{"compound": "rhombohedral nickelous oxide", "space_group": "R-3m", "system": "under uniaxial strain of -1.5% in the [11-20] direction", "method": "PET-OMat-S (machine-learned potential)", "strain-induced change in total energy [meV atom⁻¹]": 1.533, "uniaxial normal stress (compression negative) [GPa]": -3.461}
{"compound": "rhombohedral ordered In0.5Al0.5Sb", "space_group": "R3m", "system": "shear strain of +2.25% between the [11-20] and [0001] directions", "method": "PET-OMat-S (machine-learned potential)", "strain-induced change in total energy [meV atom⁻¹]": 1.043, "τ_shear [GPa]": 0.438}
{"compound": "triclinic cupric tungstate", "space_group": "P-1", "system": "(010) biaxial strain, ε∥ = +3%, ε⊥ = 0", "method": "CHGNet 0.3.0+D3(BJ) (machine-learned potential)", "strain-induced change in total energy [meV atom⁻¹]": 12.24, "avg. in-plane stress (+ = tension) [GPa]": 5.353}
{"compound": "Fe4Pt3Pd", "space_group": "Cmmm", "system": "+1% biaxial strain in the (010) plane, other dimensions held", "method": "EAM (force field)", "strain-induced change in total energy [meV atom⁻¹]": 3.597, "avg. in-plane stress (+ = tension) [GPa]": 4.388}
{"compound": "monoclinic ordered Sc0.5In0.5N", "space_group": "C2/m", "system": "(001) biaxial strain, ε∥ = +3%, ε⊥ = 0", "method": "PET-MAD-S 1.6+D3(BJ) (machine-learned potential)", "strain-induced change in total energy [meV atom⁻¹]": 28.99, "avg. in-plane stress (+ = tension) [GPa]": 12.16}
{"compound": "monoclinic ordered Sn0.5Ge0.5Se0.25Te0.75", "space_group": "Pm", "system": "under uniaxial strain of -0.75% in the [100] direction", "method": "rev-vdW-DF2", "strain-induced change in total energy [meV atom⁻¹]": 0.124, "uniaxial normal stress (compression negative) [GPa]": -0.145}
{"compound": "orthorhombic Ba2O9SrTi3", "space_group": "Amm2", "system": "(001) biaxial strain, ε∥ = +2.4%, ε⊥ = 0", "method": "MACE-MPA-0+D3(BJ) (machine-learned potential)", "strain-induced change in total energy [meV atom⁻¹]": 15.88, "avg. in-plane stress (+ = tension) [GPa]": 7.761}
{"compound": "monoclinic GePdPtSi", "space_group": "Pm", "system": "under uniaxial strain of -1.2% in the [001] direction", "method": "MACE-MPA-0 (machine-learned potential)", "strain-induced change in total energy [meV atom⁻¹]": 1.062, "uniaxial normal stress (compression negative) [GPa]": -1.812}